Calculated properties

According to TASK, hafnium on the indium site near the interface of a-HfO$_2$ on a-In$_2$O$_3$ (z = 1.2 Å into a-In$_2$O$_3$ (z = 0 at interface 1), bonding neighbors: 5 O) (remark: one site in one model; shallow levels aren't counted) has a charge state stable throughout the band gap of amorphous In$_2$O$_3$ of 1 e.